First-principles data

Calculations on a neutral Te vacancy in Ba5Bi2Te2 [R3] with r2SCAN+rVV10 yield a ΔM_tot per vacancy of 0.00 Bohr magnetons. Calculations on a neutral O vacancy in Sr2HfZrO6 [P21/c] with r2SCAN meta-GGA yield a ΔM_tot per vacancy of 0.00 Bohr magnetons. Calculations on a neutral O vacancy in BaCa3Te4O16 [P2] with r2SCAN meta-GGA yield a ΔM_tot per vacancy of 0.00 Bohr magnetons. Calculations on neutral V_{O} in Ca₃HfZrO₇ [P2₁] with r2SCAN meta-GGA yield a ΔM_tot per vacancy of 0.00 Bohr magnetons. With HSE06 hybrid DFT, we obtain for a neutral O vacancy in Mg6TiO8 [Fm-3m] a ΔM_tot per vacancy of 0.00 Bohr magnetons. With r2SCAN meta-GGA, we obtain for a neutral S vacancy in SrLuCuS3 [Cmcm] a ΔM_tot per vacancy of 0.00 Bohr magnetons. Calculations on neutral V_{Sr} in SrIr₂BeB [Fdd2] with r2SCAN meta-GGA yield a ΔM_tot per vacancy of 0.00 Bohr magnetons. Calculations on neutral Vac_{O} in LiMgVO₄ [I-4] with r2SCAN+U yield a ΔM_tot per vacancy of 0.00 Bohr magnetons. With r2SCAN meta-GGA, we obtain for a neutral O vacancy in Y3AlThGe3O14 [R-3m] a ΔM_tot per vacancy of 0.00 Bohr magnetons. With GGA-PBEsol, we obtain for neutral V_{N} in Li₂HfN₂ [P6₃/mmc] a ΔM_tot per vacancy of 0.91 Bohr magnetons. With r2SCAN+rVV10, we obtain for neutral V_{Ag} in Cs₂AgTaTeS₃ [Cc] a ΔM_tot per vacancy of 1 Bohr magnetons. With r2SCAN+U, we obtain for a neutral O vacancy in K3Li6BaMn2O8 [C2/c] a ΔM_tot per vacancy of 0.00 Bohr magnetons. With r2SCAN meta-GGA, we obtain for a neutral O vacancy in Mn2GaO6 [Pnma] a ΔM_tot per vacancy of 2 Bohr magnetons. Calculations on neutral V_{O} in In₆W₂TeO₁₈ [P321] with r2SCAN meta-GGA yield a ΔM_tot per vacancy of 0.00 Bohr magnetons. With r2SCAN meta-GGA, we obtain for neutral V_{O} in Zr₂O(AsO₄)₂ [C2/m] a ΔM_tot per vacancy of 0.00 Bohr magnetons. Calculations on neutral V_{Ga} in InGaN₂ [Pna2₁] with r2SCAN meta-GGA (remark: unsure) yield a ΔM_tot per vacancy of 0.00 Bohr magnetons.